DFT results

Formula, Case, Functional, Remark, Result
"surface of dried amorphous SiO2, with exposed Si atoms under strain and 1.4 free OH per square nanometre", "C atom (bonded to 3 H and N; one of 3 alike) of intact adsorbed NMe3, coverage 0.69 per nm²", r2SCAN on r2SCAN+rVV10 geometries, "one small patch, and a learned potential made the glass; the surface is metastable, as it has a lower form", "Bader charge of C (ground state) 0.26 e; Bader charge of C (with the core hole, counting its charge) -0.81 e; adsorbate's gain of Bader electrons with the core hole (which overstates the charge transfer) 0.10; range of the initial-state C 1s shifts over the like atoms (highest less lowest) 0.18 eV"
Ru(0001)-(2×2) with 0.25 ML of O in hcp sites, "C atom (bonded to 3 H and C; 4.5 Å above the adsorbate-free surface's top heavy atom) of intact adsorbed acetylacetone (enol), coverage 0.99 per nm²", r2SCAN on r2SCAN+rVV10 geometries, "the hole is probably overscreened in this small cell; a charge-transfer final state, so the main line may lie higher", "Bader charge of C (with the core hole, counting its charge) -1.11 e; adsorbate's gain of Bader electrons with the core hole (which overstates the charge transfer) 0.72"
pristine Mo(110), "C atom (bonded to H and 2 C, and to Mo of the surface; one of 2 alike) of intact adsorbed RuCp2, coverage 0.89 per nm²", r2SCAN on r2SCAN+rVV10 geometries, "partly dissociated, with a bond stretched by over 18%", "Bader charge of C (ground state) -0.29 e; Bader charge of C (with the core hole, counting its charge) -1.28 e; adsorbate's gain of Bader electrons with the core hole (which overstates the charge transfer) 0.83"
"Si(100)-(2×1), with one OH and one H on each dimer, and every OH on the same side of the row", "C atom (bonded to 3 H and N; one of 8 alike) of intact adsorbed Zr(NMe2)4, coverage 0.85 per nm²", r2SCAN on r2SCAN+rVV10 geometries, "at best metastable, as a reacted form is lower", "Bader charge of C (ground state) 0.51 e; Bader charge of C (with the core hole, counting its charge) -0.78 e; adsorbate's gain of Bader electrons with the core hole (which overstates the charge transfer) 0.09; range of the initial-state C 1s shifts over the like atoms (highest less lowest) 0.29 eV"